DFT results

| Formula | Symmetry | System | Functional | Result |
|---|---|---|---|---|
| CdGeN2 | I-42d | - | r²SCAN | mass per unit volume 6.76 g/cm3; energy relative to competing phases 10 meV/atom; cohesive energy per atom 3.71 eV/atom |
| AgAu2Al6 | P-3m1, trigonal | - | r²SCAN | mass per unit volume 6.73 g/cm3; energy relative to competing phases 10 meV/atom; cohesive energy per atom 3.80 eV/atom; DOS(E_F) 0.28 per eV per atom |
| Zr6Tc3Ni13Si7 | R3m | - | r²SCAN | v_F (rms) 1.27 10⁵ m/s; plasma frequency along the a axis 1.29 eV; ω_p (E ∥ b) 1.29 eV; plasma energy along the c direction 1.68 eV |
| Se5S | C2 | (310) surface | r²SCAN+rVV10 | surface formation energy 0.2 J/m2 |
| BeSi4O9 | P-1, triclinic | - | HSE06 | cell volume per atom 13 Å³/atom |
| KTaTe2 (10-11) surface | P63/mmc, hexagonal | - | r²SCAN+rVV10 | surface formation energy 0.5 J/m2 |
| Sr3Nb2O7 (110) surface | I4/mmm, tetragonal | - | r²SCAN | electron work function 2.5 eV |
| GaZr2AsS2 | P-4m2 | (001) surface | r²SCAN | electron work function 4.7 eV |
| In2SbP (102) surface | I-42d, tetragonal | - | r²SCAN+rVV10 | surface formation energy 0.7 J/m2 |
| Cs4Li3MgSbTe3 | C2/m, monoclinic | - | r²SCAN+rVV10 | net magnetic moment μ 0.0 μ_B/atom |
| W2AlGeSi2 (001) surface | Aem2, orthorhombic | - | r²SCAN | surface formation energy 2.1 J/m2 |
| K4Ba8SbAs3O4 | P1, triclinic | - | HSE06 | calculated minimum direct band gap 1.85 eV; calculated band-gap energy (incl. SOC) 1.77 eV |
| ScHfOs2 | Fm-3m | (110) surface | PBEsol | surface formation energy 2.6 J/m2 |
| CdZn3Sn4N8 | P-4, tetragonal | - | r²SCAN+rVV10 | incompressibility 150 GPa |
| Sn2GeO6 | P42/mnm, tetragonal | - | r²SCAN | ΔH_f -1.8 eV/atom |
| Zr4CAs | Cmc21 | (011) surface | r²SCAN | surface formation energy 1.6 J/m2 |